DFT results

Task: estimate the HSE06 result for BaAu₃Ga₂ (P6/mmm).
Answer: DOS within ~0.4 eV of E_F 0.394 states/eV per atom